Computed values

Q: What does PBEsol give for RbSeS2 (P1, #1)?
A: The energy of formation is -0.52 eV/atom.

Task: estimate the PBEsol result for a substitutional zirconium impurity at the titanium site (site 3 of 4) in WTi2C2Si (P3m1, #156) (1 out of 16) (remark: doubtful: the cells may differ in a second way, such as a distortion that only some of them made, so their differences needn't come from the stated change).
Answer: substitution energy 0.34 eV

Task: estimate the HSE06 result for a (10-10) film of YRhZn (about 12 Å thick (on the ordered crystal's own axes), with Co for the outermost Rh).
Answer: density of states within about 0.2 eV of the Fermi level 0.314 states/eV per atom

Q: What does SCAN give for a neutral hydrogen vacancy in SrH4O2I2 (C2/m, #12) (27-atom host supercell)?
A: The net spin moment of the cell is 1 μB and the largest spin moment on one atom is 0.398 μB.

Task: estimate the TASK result for Rb2NaMnH6(11-20) surface (P-3m1, #164) (11.9 Å thin film).
Answer: largest spin moment on one atom 3.800 μB

Q: What does HSE06 give for a neutral carbon vacancy (next to 2 Ta and 4 Ti) in Ti3TaC2 (R-3m, #166) (24-atom supercell, elemental reference states) (remark: doubtful: it includes the strain energy of another functional's geometry)?
A: The defect formation energy is 2.99 eV.

Task: estimate the r2SCAN result for WMoCrC3(11-20) surface (P3m1, #156) (8.5 Å thin film).
Answer: density of states within about 0.2 eV of the Fermi level 0.482 states/eV per atom

Experimentally, Nb3B4 (Immm) has a work function of 3.89 eV (298 K).
Q: What does r2SCAN+rVV10 give for Nb3B4(0 1 0) surface (Immm, #71) (8.2 Å thin film)?
A: The work function is 4.49 eV.

Q: What does PET-MAD-S 1.6 (machine-learned potential) give for Ag2GaBS4(1 0 0) surface (I-4, #82) (5.5 Å thin film)?
A: The surface energy is 0.56 J/m2.

Q: What does r2SCAN give for S substituting for N (next to 4 In) in In2AlNP2 (P1) (1 in 4) (remark: doubtful)?
A: The substitution energy is -1.47 eV.

Q: What does revTPSS give for K2HfH6(10-10) surface (P-62m, #189) (5.4 Å thin film) (remark: doubtful: it includes the strain energy of another functional's geometry)?
A: The surface energy is 0.42 J/m2.

Q: What does PET-OMAD-S (machine-learned potential) give for Pd substituting for Au in Mg2Y3Au2AgIn (Cm) (1 in 6)?
A: The substitution energy is 0.07 eV.

Q: What does r2SCAN give for ZrPtAl (P-62m, #189) (remark: doubtful: the cells may differ in a second way, such as a distortion that only some of them made, so their differences needn't come from the stated change)?
A: The density of states within about 0.4 eV of the Fermi level is 0.583 states/eV per atom.

Q: What does LDA give for RbAgH2Br4(1 0 0) surface (I222, #23) (9.2 Å thin film)?
A: The calculated smallest direct gap is 2.094 eV.

Q: What does MEAM (force field) give for PdCu(11-20) surface (R-3m, #166) (9.4 Å thin film)?
A: The surface energy is 1.59 J/m2.

Q: What does r2SCAN give for a substitutional lutetium impurity at the scandium site (site 3 of 3) in Y2Sc3In2N7 (R3m, #160) (1 out of 9)?
A: The substitution energy is 0.11 eV.

When bulk Au (phase not stated) is measured, the band gap is 0 eV (a metal, no gap).
Task: estimate the r2SCAN result for bcc Au(3 1 1) surface (9.3 Å thin film).
Answer: calculated band gap 0.00 eV

Task: estimate the r2SCAN result for a neutral Ru vacancy (site 2 of 8) in W3MoRu12 (Pmm2) (32-atom cell).
Answer: density of states within about 0.4 eV of the Fermi level 0.948 states/eV per atom

Q: What does LDA give for MgZrGe2O7 (C2, #5)?
A: The calculated widest gap near the Fermi level is 4.050 eV and the calculated gap between filled and empty levels is 4.050 eV.

Q: What does vdW-DF3-opt1 give for a substitutional potassium impurity at the scandium site in AlB2-type ScB2 (1 out of 8)?
A: The density of states within about 0.4 eV of the Fermi level is 0.312 states/eV per atom.

Q: What does r2SCAN give for a neutral interstitial boron atom in Pt8PdCu2 (P-1, #2) (33-atom supercell, elemental reference states)?
A: The defect formation energy is -0.34 eV.

Q: What does PBE0 give for a neutral Sr-on-Ca antisite in SrCaMgPAs (Cmc21) (60-atom cell)?
A: The calculated widest gap near the Fermi level is 2.515 eV and the calculated gap between filled and empty levels is 2.515 eV.

Q: What does PET-OMat-S (machine-learned potential) give for La2RhCo3As4 (P-4m2)?
A: The elastic constant C44 is 68.80 GPa and the Poisson's ratio (Hill average) is 0.295.

Q: What does r2SCAN give for a substitutional iron impurity at the copper site in ZrNiCuAl (F-43m, #216) (1 out of 8)?
A: The density of states within about 0.4 eV of the Fermi level is 0.461 states/eV per atom and the spin polarisation near the Fermi level is -3.44 %.

Q: What does LDA give for ordered In0.2Ga0.8P0.4Sb0.6(11-20) surface (R3m, #160) (4.2 Å thin film)?
A: The electron affinity is 3.97 eV.

Q: What does LDA give for La6CN2(0 0 1) surface (P-1, #2) (8.3 Å thin film) (remark: doubtful: it includes the strain energy of another functional's geometry)?
A: The surface energy is 0.82 J/m2.

Q: What does WC give for MgZr4Cu (P4/mmm, #123)?
A: The density of states within about 0.4 eV of the Fermi level is 0.871 states/eV per atom.

Q: What does PBEsol give for Ba2AuCuAs2(11-20) surface (P-6m2, #187) (8.8 Å thin film)?
A: The surface energy is 0.73 J/m2.

Task: estimate the HISS result for the (0001) surface of Ir (P63/mmc) (11.1 Å film) (remark: doubtful: it includes the strain energy of another functional's geometry).
Answer: surface energy 3.12 J/m2

Q: What does HSE06 give for In substituting for Hf in a sheet of HfSHBr (1 in 9) (remark: doubtful)?
A: The net spin moment of the cell is 0.500 μB and the largest spin moment on one atom is 0.037 μB.

Task: estimate the PBEsol result for Ce substituting for Ac in AcIrH6 (R-3m) (1 in 4).
Answer: net spin moment of the cell 1 μB and largest spin moment on one atom 0.960 μB

Task: estimate the vdW-DF2 result for ZnHfN2(11-20) surface (P3m1, #156) (6.5 Å thin film).
Answer: electron affinity 2.30 eV